[r²SCAN+U] PuTl2NaCl6 (space group P21/c, no. 14): nearest neighbours (Pu–Cl) = 2.72 Å, nearest neighbours (Na–Cl) = 2.77 Å, nearest neighbours (Tl–Cl) = 3.18 Å
[r²SCAN] Co16VY2 (space group R3m, no. 160): nearest neighbours (V–Co) = 2.27 Å, nearest neighbours (Co–Co) = 2.37 Å, nearest neighbours (Y–Co) = 2.92 Å
[r²SCAN+U+rVV10] Fe2TlCsCl8 (space group C2/m, no. 12): nearest neighbours (Fe–Cl) = 2.20 Å, nearest neighbours (Tl–Cl) = 3.21 Å, nearest neighbours (Cs–Cl) = 3.47 Å
[r²SCAN] ZnSc3 (space group Imma, no. 74): nearest neighbours (Sc–Zn) = 2.64 Å
[r²SCAN] GaPt12Mg3 (space group P4/mmm, no. 123): nearest neighbours (Pt–Ga) = 2.76 Å, nearest neighbours (Pt–Pt) = 2.76 Å, nearest neighbours (Mg–Pt) = 2.77 Å
[r²SCAN] ScHfCoZn (space group P4mm): nearest neighbours (Hf–Co) = 2.70 Å, nearest neighbours (Sc–Co) = 2.80 Å, nearest neighbours (Hf–Zn) = 2.85 Å
[r²SCAN+U+rVV10] CuAgCs2Br4Cl2 (space group I4/mmm, no. 139): nearest neighbours (Cu–Br) = 2.39 Å, nearest neighbours (Ag–Cl) = 2.42 Å, nearest neighbours (Cs–Cl) = 3.69 Å
[r²SCAN] ZnO (space group R3m, no. 160): nearest neighbours (Zn–O) = 1.97 Å